First-principles data

hexagonal La2O3 (P-3m1), vacancy of O, charge -1, spin 1/2, on the O site with 6 La at a mean 2.73 Å, about C3v symmetry, nucleus: La with 6 O at 2.37 to 2.85 Å, 3.72 Å from the atom with the most spin, mean of 3 alike | r²SCAN on HSE06 geometries (remark: hardly checked against measurements for such a metal; this charge is never the stable one; the defect's images may have set the spin's place; the orbital term is left out, and may be large; the isotropic part lacks core polarization) | ¹³⁹La Fermi contact hyperfine coupling 18.8 MHz | axial component T of the ¹³⁹La A-tensor (A∥ = a_iso + 2T) 5.84 MHz